When a Si atom (bonded to 3 Si at 2.36 to 2.37 Å; 0.0 Å from the defect's centre; 0.6 Å into the Si from the interface) at a Si dangling bond (backed by three Si, a centre of the Pb family) (charge -1; 0.6 Å into the Si from the interface) in a stack of SiO2-covered Si(111) (model #2) is calculated with HSE06 ΔSCF (remark: atoms' shifts narrowly missed their lab check; one small model of the interface; the frozen core made Si's shifts 12% too large in test molecules), the binding-energy shift of the Si 2p photoemission line from its mean position in the defect-free Si interior is -1.52 eV.